Simulation summary

1. Ca3Re2O7 [#139]: OFR2 density of states within about 0.4 eV of the Fermi level 0.398 states/eV per atom
2. Au6Sn5 [#12]: PBEsol density of states within about 0.4 eV of the Fermi level 0.382 states/eV per atom
3. Ti2Co3NiAl10 [#38], +1.6% uniaxial strain along [010]: r²SCAN+rVV10 density of states within about 0.4 eV of the Fermi level 0.433 states/eV per atom
4. W2Pt2AlCu [#11], -3% biaxial strain in the (001) plane: PBEsol density of states within about 0.4 eV of the Fermi level 0.455 states/eV per atom, energy relative to the unstrained cell 33.46 meV/atom, mean in-plane stress, positive in tension -13.13 GPa
5. Ca2SiTe4 [#65]: PBEsol density of states within about 0.4 eV of the Fermi level 0.311 states/eV per atom
6. TiPt4Te10 [C2/m], at 3 GPa: r²SCAN+D3(BJ) density of states within about 0.4 eV of the Fermi level 0.404 states/eV per atom
7. ZrTaC2 [P-3m1]: PBEsol+SOC density of states within about 0.4 eV of the Fermi level 0.265 states/eV per atom
8. As2WTe3 [#164]: MS2 density of states within about 0.4 eV of the Fermi level 0.519 states/eV per atom
9. SbAlPAs [#8]: r2SCAN density of states within about 0.4 eV of the Fermi level 0.161 states/eV per atom
10. AgCuSnTe3 [#11], +1.6% uniaxial strain along [100]: HLE17 density of states within about 0.4 eV of the Fermi level 0.530 states/eV per atom
11. MnMoAs2 [Pmn21], spins up-up-down-down: r2SCAN density of states within about 0.4 eV of the Fermi level 0.609 states/eV per atom, largest spin moment on one atom 3.406 μB
12. HfZr2VTe8 [#10]: TM density of states within about 0.4 eV of the Fermi level 0.427 states/eV per atom, spin polarisation near the Fermi level 40.54 %, largest spin moment on one atom 1.575 μB